Calculated properties

| crystal | space group | case | theory | result |
|---|---|---|---|---|
| B2 C1 Mo1 | R3̄m, rhombohedral | - | time-dependent LDA | position of the main maximum of −Im(1/ε) in TD-DFT 25.8 eV |
| Cl5 Nb1 O1 Rb2 | Pc, monoclinic | - | r2SCAN | density 2.99 g cm⁻³; energy above the convex hull of competing phases -2 meV per atom; E_coh 4.02 eV atom⁻¹ |
| Ag1 Cs2 S4 V1 | Fddd, orthorhombic | - | r2SCAN+rVV10 | density 3.79 g cm⁻³; energy above the convex hull of competing phases -40 meV per atom; E_coh 3.91 eV atom⁻¹ |
| CdCl2-type CdBr₂ | R3̄m, rhombohedral | - | r2SCAN+rVV10, averaged at 300 K | direction-averaged hole mass 1.357 m₀ |
| As2 Ca4 Ga2 S3 | R3̄m, rhombohedral | - | PBEsol | density 3.67 g cm⁻³ |
| Cu1 Hf5 Sb3 | P6₃/mcm, hexagonal | - | r2SCAN+rVV10 | magnetic moment 0.00 μB per atom |
| Be2 Cl6 Cs1 Li1 | P1, triclinic | - | r2SCAN+rVV10 | cell volume per atom 23.2 Å3/atom |
| Ca3Ru(CN)4 | P-1 | - | LDA | magnetic moment 0.00 μB per atom |
| PdPtHfS6 | P3m1 | temperature: 300 | r2SCAN+rVV10 | largest principal value of the lattice thermal conductivity tensor at room temperature from r²SCAN with van der Waals interactions 64.4 W/(m K); average lattice thermal conductivity κL at room temperature without isotope scattering (Boltzmann transport equation, r2SCAN) 46.02 W/(m K); four-phonon (4ph) share of scattering among the phonons responsible for heat transport at room temperature from the Peierls–Boltzmann equation in r2SCAN 6 %; phonon MFP at 50% of cumulative κL at room temperature from the Boltzmann transport equation with r2SCAN 135.2 nm |
| B1 Cr1 Si1 | Cmcm, orthorhombic | - | r2SCAN | cell volume per atom 9.4 Å3/atom |
| Li2CN2 | I4/mmm | - | r2SCAN+D4 | static dielectric constant κ 5.0 |
| Au1 Ge1 Te2 | R3̄m, rhombohedral | - | r2SCAN | magnetic moment 0.00 μB per atom |